{"compound": "SiCl2(CH3)2 adsorbed on Ni(111)", "method": "rev-vdW-DF2", "d_min(Cl–Ni), adsorbate Cl to surface Ni [Å]": 2.48, "C–Si bond length in the adsorbate [Å]": 1.85, "largest Si-Cl bond length inside the adsorbate [Å]": 2.13}